First-principles data

crystal	system	method	remark	result
F* on Ru(0001) with 3.9 pre-adsorbed CN* per nm²	1.02 nm² cell	rev-vdW-DF2	-	net Bader charge of the adsorbate -0.58 e; change in work function due to adsorption 0.30 eV; highest harmonic vibrational frequency of the adsorbate 495 cm⁻¹
polar orthorhombic (Pca21) Hf0.25Zr0.75O2 with Ti on 3.12% of the cation sites	stress-free, one quasi-random Zr24Hf7TiO64 cell, uniform polarization reversal through the tetragonal structure	HSE06 on r²SCAN+rVV10 geometries	-	theoretical energy gap (at the transition state) 5.0 eV
reaction MoCp(CO)2(NO)* → MoCp(CO)2* + NO* on Mo(110) precovered with 9.1 CO per nm²	1.75 nm² cell	optB88-vdW//rev-vdW-DF2	the same calculation in rev-vdW-DF2 missed its lab check on clean surfaces' barriers; the barrier may be too high, as the path starts above the reactants' lowest state; the saddle has no imaginary mode on a rigid slab; a lower path, on which other bonds change too, may exist; any barrier to entering the layer is left out	transition-state energy relative to the gas-phase reactant -3.13 eV
gaseous NiMe2(cod)	name: (1,5-cyclooctadiene)dimethylnickel	ωB97M-V//ωB97X-D3(BJ)	-	Ni 3d contribution to the orbital from which the electron is removed in vertical ionisation 88 %; Ni 4s contribution to the orbital from which the electron is removed in vertical ionisation 6 %; C 2p contribution to the orbital from which the electron is removed in vertical ionisation 6 %; r_rms of the orbital vacated on vertical ionisation 0.9 Å